Formula; Space group; Case; Theory; Remark; Result
Re2S3Se; P-1, triclinic; -; N12-SX; -; electron effective mass 0.57 electron masses
Sn2Te3; R-3m; -; r2SCAN+rVV10; -; "lattice constant a 4.226 Å; lattice constant c 30.79 Å; density 6.488 g/cm³; mean distance to the nearest neighbour 2.990 Å; mean spacing of the layers 10.26 Å"
rock-salt InAs; Fm-3m; (110) surface, 4.0 Å film; GGA-PBEsol; -; density of states within about 0.2 eV of the Fermi level 0.386 states/eV per atom
Y3IrNi2Al3; P31m, trigonal; neutral point defect Ni_Y, 27 atoms per supercell; GGA-PBEsol; -; density of states within about 0.4 eV of the Fermi level 0.649 states/eV per atom
PtAu3; Pmmm; (110) surface, 7.0 Å film; PET-OMat-S (machine-learned potential); -; surface energy 0.91 J/m²
L21 TiCu2Al; -; -; DFT-LDA; -; density of states within about 0.4 eV of the Fermi level 0.435 states/eV per atom
Zr2Ru3NiGe3; Amm2; -; HSE; -; formation energy -0.63 eV per atom
YCuSe2; P3m1, trigonal; -; r²SCAN; -; volume 23.1 Å³ per atom
Mg2ZrPb; P4/mmm, tetragonal; -; DFT-LDA; -; theoretical band gap 0.00 eV
MgZrN2(110); I41/amd, tetragonal; slab thickness = 11.0 Å; PET-OMAD-S (machine-learned potential); -; surface energy 2.65 J/m²
RhCoNiAl3; P3m1; In substituting for Al (next to 6 Al, 3 Co, 2 Ni and 3 Rh), 5.56% In; HSE; doubtful; net spin moment of the cell 10.62 μB
Fe2Co4CGe2; -; film, in (101) orientation,, t_film ≈ 12 Å, surface ∥ parent {111}_cubic; HSE; doubtful; work function 4.36 eV
AlSiP3(100); Pnma, orthorhombic; slab thickness = 8.8 Å; HSE; doubtful: the cells may differ in a second way, such as a distortion that only some of them made, so their differences needn't come from the stated change; ionization energy 5.23 eV
Y6SbP2Se3; P-1; S substituting for P, 1 in 6; GGA-PBEsol; -; substitution energy -0.61 eV
Ti3MoCu2(101); P4/mmm, tetragonal; slab thickness = 11.8 Å; r2SCAN+SOC; -; work function 4.04 eV
Li4NbFe3O12; P2; neutral Li-on-Fe antisite (site 3 of 3), 40-atom cell; HISS; not the ground state; "theoretical gap between filled and empty levels 1.627 eV; net spin moment of the cell 15 μB; largest spin moment on one atom 2.856 μB"
AuAg14Zn; Amm2; neutral Au-on-Ag antisite (site 6 of 7), 32-atom cell; AM05; -; density of states within about 0.4 eV of the Fermi level 0.252 states/eV per atom
Hf2ZrIrAu2Al3; Amm2; -; HSE; -; theoretical band gap 0.00 eV
YScZnIn; F-43m, cubic; neutral point defect V_In, 32 atoms per supercell; GGA-PBEsol; -; density of states within about 0.4 eV of the Fermi level 0.844 states/eV per atom
Au3InAl; P21/m, monoclinic; -; GGA-PBEsol; -; density of states within about 0.2 eV of the Fermi level 0.274 states/eV per atom
Sr2Au4Al3Ge; P-4m2, tetragonal; point defect Si_Ge, 1-in-4 replacement; r²SCAN; -; "lattice constant a 4.500 Å; lattice constant c 10.46 Å; mean distance from the doped site to its 4 nearest neighbours 2.558 Å; change in volume per atom -0.531 %"
Pb4SnSeTe4; I4mm; (110) surface, 6.4 Å film; r²SCAN; -; ionization energy 4.39 eV
Ti4CoCu3(100); I4mm, tetragonal; slab thickness = 8.6 Å; DFT-LDA; -; density of states within about 0.2 eV of the Fermi level 0.862 states/eV per atom
Nb6WZn; I4/mmm; neutral W vacancy, 32-atom cell, from the pure elements; GGA-PBEsol; -; formation energy 2.18 eV